DFT results

Crystal	Method	Remark	Result
ZrSeS on ZrSSe	r²SCAN+rVV10 with HSE06 band edges	-	conduction band step from ZrSSe to ZrSeS 0.099 eV
Mo0.5W0.5Te2 on In2Se3-oct	r²SCAN+rVV10 with HSE06 band edges	unreliable, as it has next to no gap	conduction band step from In2Se3-oct to Mo0.5W0.5Te2 1.477 eV
PtTeS/PtSeTe vdW heterojunction	r²SCAN+rVV10 with HSE06 band edges	unreliable, as it has next to no gap	conduction band step from PtSeTe to PtTeS -1.087 eV
TeO2/WS2 vdW heterojunction	r²SCAN+rVV10 with HSE06 band edges	-	conduction band step from WS2 to TeO2 0.835 eV
SnSe/SnS vdW heterojunction	r²SCAN+rVV10 with HSE06 band edges	-	conduction band step from SnS to SnSe -0.202 eV
SnS on PbFI	r²SCAN+rVV10 with HSE06 band edges	-	conduction band step from PbFI to SnS 1.262 eV
HfNI on HgI2	r²SCAN+rVV10 with HSE06 band edges	-	conduction band step from HgI2 to HfNI 0.052 eV
GaTe/MoSTe vdW heterojunction	r²SCAN+rVV10 with HSE06 band edges	-	conduction band step from MoSTe to GaTe -0.237 eV
WTe2/TiNBr vdW heterojunction	r²SCAN+rVV10 with HSE06 band edges	unreliable, as it has next to no gap	conduction band step from TiNBr to WTe2 0.574 eV
HfSeS/ZrS2 vdW heterojunction	r²SCAN+rVV10 with HSE06 band edges	-	conduction band step from ZrS2 to HfSeS 0.278 eV
PtSeTe/Mo0.75W0.25Se2 vdW heterojunction	r²SCAN+rVV10 with HSE06 band edges	-	conduction band step from Mo0.75W0.25Se2 to PtSeTe -0.024 eV
PtSTe on GaSe	r²SCAN+rVV10 with HSE06 band edges	-	conduction band step from GaSe to PtSTe -0.385 eV
PtSSe/PdS2 vdW heterojunction	r²SCAN+rVV10 with HSE06 band edges	-	conduction band step from PdS2 to PtSSe 0.120 eV
HfNCl on GaGeTe	r²SCAN+rVV10 with HSE06 band edges	-	conduction band step from GaGeTe to HfNCl -0.427 eV
MoTeS on WSe2	r²SCAN+rVV10 with HSE06 band edges	-	conduction band step from WSe2 to MoTeS -1.177 eV
WSi2N4 on Mo0.25W0.75Se2	r²SCAN+rVV10 with HSE06 band edges	-	conduction band step from Mo0.25W0.75Se2 to WSi2N4 0.614 eV
PdSe2 on TiNBr	r²SCAN+rVV10 with HSE06 band edges	unreliable, as it has next to no gap	conduction band step from TiNBr to PdSe2 1.518 eV
SnSe2 on Sb2Te2Se	r²SCAN+rVV10 with HSE06 band edges	unreliable, as it has next to no gap	conduction band step from Sb2Te2Se to SnSe2 -0.459 eV
Mo0.25W0.75S2 on WTeSe	r²SCAN+rVV10 with HSE06 band edges	-	conduction band step from WTeSe to Mo0.25W0.75S2 -0.013 eV
PtSe2/MoTe2 vdW heterojunction	r²SCAN+rVV10 with HSE06 band edges	-	conduction band step from MoTe2 to PtSe2 -0.271 eV
SnS on PdSe2	r²SCAN+rVV10 with HSE06 band edges	-	conduction band step from PdSe2 to SnS 0.555 eV
phosphorene/MoSeTe vdW heterojunction	r²SCAN+rVV10 with HSE06 band edges	-	conduction band step from MoSeTe to phosphorene -0.365 eV
GaSe on ZnPS3	r²SCAN+rVV10 with HSE06 band edges	-	conduction band step from ZnPS3 to GaSe -0.004 eV
PtSTe/PtSe2 vdW heterojunction	r²SCAN+rVV10 with HSE06 band edges	-	conduction band step from PtSe2 to PtSTe 0.144 eV
SnS/MoSSe vdW heterojunction	r²SCAN+rVV10 with HSE06 band edges	-	conduction band step from MoSSe to SnS 0.610 eV
MoS2/WSeTe vdW heterojunction	r²SCAN+rVV10 with HSE06 band edges	-	conduction band step from WSeTe to MoS2 -0.917 eV
PtTe2 on MoTe2	r²SCAN+rVV10 with HSE06 band edges	-	conduction band step from MoTe2 to PtTe2 -0.110 eV
HfS2 on PbFI	r²SCAN+rVV10 with HSE06 band edges	-	conduction band step from PbFI to HfS2 -0.721 eV
BiOI on MoSi2N4	r²SCAN+rVV10 with HSE06 band edges	-	conduction band step from MoSi2N4 to BiOI -1.205 eV
WSeS/HfSe2 vdW heterojunction	r²SCAN+rVV10 with HSE06 band edges	-	conduction band step from HfSe2 to WSeS 0.741 eV
PtTeS/TeO2 vdW heterojunction	r²SCAN+rVV10 with HSE06 band edges	-	conduction band step from TeO2 to PtTeS -2.216 eV
ZrSSe on MoSSe	r²SCAN+rVV10 with HSE06 band edges	-	conduction band step from MoSSe to ZrSSe -1.254 eV